{"compound": "near-interface Mg_Ga plus H in an a-HfO2/a-InGa3Zn2O8 stack", "system": "d_int = 2.9 Å (in a-InGa3Zn2O8, from interface #1)", "method": "TASK", "remark": "one site in one model; a metastable level in HSE06; its depth differs with its charge; the same calculation in HSE06 missed its lab check", "(+1/0) charge transition level above the VBM of amorphous InGa3Zn2O8 [eV]": 0.48}
{"compound": "copper substituting for gallium near the interface of amorphous Al2O3 on amorphous InGa3Zn2O8", "system": "4-coordinated site (all O) in amorphous InGa3Zn2O8, 0.4 Å away from interface 1", "method": "HISS", "remark": "one site in one model; a metastable level in HSE06; the glass itself may hold the carrier; includes a wider rearrangement of the stack; not converged with the cell's size; its depth differs with its charge", "(+3/+2) charge transition level above the VBM of amorphous InGa3Zn2O8 [eV]": 0.63}